DFT results

At the DFT (r2SCAN) level, SmIr2Ge2 in P4/nmm shows a Tc (μ* = 0.10, no 4f moments) of 3.7 K and a Tc (μ* = 0.16, no 4f moments) of 1.9 K.